First-principles data

CoFe in Pm-3m by GGA-PBEsol (remark: doubtful) → average band velocity magnitude at EF 3.351 10⁵ m/s